First-principles data

tetragonal ordered Sc₃Cu₂Al₀.₅In₀.₅ (I4/mmm, tetragonal) by r²SCAN → E_form -0.37 eV atom⁻¹
trigonal Ba₂Cl₂S (P-3m1, trigonal) by r2SCAN+D3(BJ) → conduction-band effective mass 0.65 mₑ
monoclinic Co₂Fe₃ (C2/m, monoclinic) by PET-OMat-S (machine-learned potential) → average volume per atom 11.4 Å³ per atom
monoclinic ordered Cs₀.₂₅Rb₀.₇₅PbI₃ (Pm, monoclinic) by HSE → calculated electronic band gap 3.13 eV
monoclinic AlCdGaSe₂Te₂ (C2, monoclinic) by r2SCAN50+SOC → calculated minimum direct energy gap 4.365 eV
Y2RuNiZn (Imm2) by MACE-MPA-0 (machine-learned potential) → arithmetic mean of the Voigt and Reuss shear moduli 35.23 GPa, E_VRH 92.92 GPa, polycrystalline Poisson's ratio ν (Hill average) 0.319, longitudinal wave speed cL in a polycrystal 4.404 km s⁻¹, transverse wave speed cT in a polycrystalline solid 2.272 km s⁻¹, θD from elastic constants 280.9 K
Ga4Te5Se (Cm) by rVV10 → maximum zone-centre phonon frequency ω_max of the modelled cell 227.4 cm^-1
In4AlSb5 (I-4m2) by MACE-MPA-0+D3(BJ) (machine-learned potential) → elastic constant C44 27.20 GPa, polycrystalline Poisson's ratio ν (Hill average) 0.327, empirically predicted hardness HV 2.787 GPa, longitudinal wave speed cL in a polycrystal 3.632 km s⁻¹, transverse wave speed cT in a polycrystalline solid 1.842 km s⁻¹, θD from elastic constants 190.8 K
tetragonal As₂BaLu₂ (I4/mmm, tetragonal), lattice fixed to that of BaSc₂As₂ by GGA-PBEsol → resistivity ρ at 300 K 60.4 μΩ cm
MgY2Cd (P4mm) by WC → mean density of states in a window of roughly ±0.2 eV centred on EF 1.143 states/eV per atom, average Fermi velocity 3.305 10⁵ m/s
trigonal CdPb₂S₂Se (P-3m1, trigonal), 1 GPa by GGA-PBEsol → lowest Γ-point phonon frequency excluding acoustic modes (imaginary reported as negative) 52.40 cm^-1, average lattice thermal conductivity at room temperature 1.170 W/m·K, lattice thermal conductivity perpendicular to the c axis at room temperature 1.093 W/m·K, c-axis κ_lat at room temperature 1.323 W/m·K, average κL at room temperature (isotopically pure) 1.171 W/m·K
tetragonal CdP₂Si (I-42d, tetragonal) by r²SCAN → average volume per atom 21.2 Å³ per atom
tetragonal ordered Rb₀.₅K₀.₅AuC₂ (P-4m2, tetragonal) by GGA-PBEsol → maximum zone-centre phonon frequency ω_max of the modelled cell 2006 cm^-1, mixing enthalpy with respect to P42/mmc KAuC₂ and P42/mmc RbAuC₂ -1.634 meV/atom
trigonal AcCuO₆Te (P312, trigonal) by GGA-PBEsol → lowest Γ-point phonon frequency excluding acoustic modes (imaginary reported as negative) 99.98 cm^-1
orthorhombic ordered TiMo₀.₅W₀.₅Ge₂Si₂ (C222, orthorhombic) by r²SCAN (remark: without LO-TO splitting) → highest-frequency Γ mode without LO–TO splitting 398 cm^-1
stannite Cu₂SiTe₄Zn (I-42m, tetragonal), 3 GPa by GGA-PBEsol (remark: without LO-TO splitting) → highest-frequency Γ mode without LO–TO splitting 364 cm^-1
cubic AlO₆Sr₂Ti (Fm-3m, cubic) by GGA-PBEsol → polycrystalline Poisson's ratio ν (Hill average) 0.249, longitudinal wave speed cL in a polycrystal 7.844 km s⁻¹, transverse wave speed cT in a polycrystalline solid 4.535 km s⁻¹, θD from elastic constants 667.5 K
trigonal CoO₂Se₂Sr₂Zn (P3m1, trigonal), -1.5% uniaxial deformation along [11-20] by v2-sregTM (remark: not the ground state) → net spin moment 0.37 μB/atom
Ba3SrAg4Se6 (Cm), -0.5% biaxial strain in the (100) plane by HSE → calculated minimum direct energy gap 1.987 eV, E_strain 0.339 meV/atom, average in-plane stress (tensile positive) -0.398 GPa
monoclinic Se₅Sn₆Te (C2/m, monoclinic) by r²SCAN → density 6.093 g cm⁻³, average nearest-neighbor distance ⟨dNN⟩ 2.985 Å, cell parameter a 7.427 Å, lattice parameter b 12.93 Å, unit-cell parameter c 7.444 Å, ∠(a, c) of the conventional cell 109.7 deg
tetragonal CuOPdSb (P4/nmm, tetragonal), lattice fixed to that of PdCuAsO by HSE (remark: without LO-TO splitting) → highest-frequency Γ mode without LO–TO splitting 545 cm^-1
tetragonal Ga₂O₆Sr₃ (I4/mmm, tetragonal) by evGW0@r2SCAN → calculated minimum direct energy gap 3.945 eV
tetragonal Ge₂O₈TaY (I-4m2, tetragonal) by GGA-PBEsol → calculated electronic band gap 3.69 eV
tetragonal AgMoZr₂ (P4/mmm, tetragonal) by mBEEF → mean density of states in a window of roughly ±0.2 eV centred on EF 0.793 states/eV per atom, average Fermi velocity 4.018 10⁵ m/s
tetragonal Hg₂LiS₄Tl (I-42m, tetragonal) by HISS → conduction-band effective mass 0.18 mₑ
orthorhombic AlGa₂N₂P (Imm2, orthorhombic), (001)-plane biaxial strain: +2.4% by GGA-PBEsol → longest P bond length in the first coordination shell 2.328 Å, strain along the (001) plane normal -2.711 %
tetragonal Cu₃La₄Zn (P4/mmm, tetragonal), 8 GPa by GGA-PBEsol (remark: without LO-TO splitting) → highest-frequency Γ mode without LO–TO splitting 150 cm^-1
AgCu4Sn (F-43m) by PET-MAD-S 1.6 (machine-learned potential) → lowest Γ-point phonon frequency excluding acoustic modes (imaginary reported as negative) 64.54 cm^-1
hexagonal CsF₂I (P6₃/mmc, hexagonal) by vdW-DF3-opt1 → E_form -2.13 eV atom⁻¹
trigonal C₂N₂Nb₃Zr (P3m1, trigonal) by WC → mean density of states in a window of roughly ±0.2 eV centred on EF 0.625 states/eV per atom
cubic AlLu (Pm-3m, cubic) by GGA-PBEsol → mean density of states in a window of roughly ±0.2 eV centred on EF 0.399 states/eV per atom, average Fermi velocity 6.518 10⁵ m/s, arithmetic mean of the Voigt and Reuss shear moduli 39.92 GPa, E_VRH 101.4 GPa, elastic constant C11 90.91 GPa, elastic constant C12 64.53 GPa
tetragonal Bi₃S₃Se₂ (I4/mmm, tetragonal) by rVV10 → mean density of states in a window of roughly ±0.4 eV centred on EF 0.498 states/eV per atom